triclinic Ga$_{2}$Al$_{2}$PAs$_{2}$Sb in #1 / GW (G₀W₀@r²SCAN) / calculated band gap: 1.67 eV
monoclinic WMoNb$_{10}$ in #12 / PET-MAD-S 1.6 (machine-learned potential) / transverse elastic wave velocity in the polycrystal: 1.569 km s⁻¹ / Debye temperature Θ$_{D}$ from the average sound velocity: 203.0 K
CaCu2GaGe in Imm2, (100) surface, 12.0 Å film / r²SCAN / average DOS within approximately ±0.2 eV of the Fermi level: 0.315 states/eV per atom
cubic IrRaNaH$_{6}$ in #216 / PET-MAD-S 1.6 (machine-learned potential) / cell volume per atom: 14.1 Å³/atom